Calculated properties

At the DFT-r2SCAN level, the point defect V_O in cubic yttrium oxide (most stable geometry for each charge state) (remark: the supercell may bias an open shell's anisotropy; not checked against measurements) shows a lowest diagonal component of the elastic dipole tensor in its principal axes, for charge state +1 and a Fermi level at the valence band edge (positive if it swells the crystal) of -0.3 eV, an intermediate principal value of the force dipole tensor (elastic dipole, positive for dilation of the crystal) in the +1 charge state, EF at the valence band top of 1.1 eV and a largest principal value of the elastic dipole tensor in charge state +1 with the Fermi level at the VBM (positive for lattice expansion) of 1.8 eV.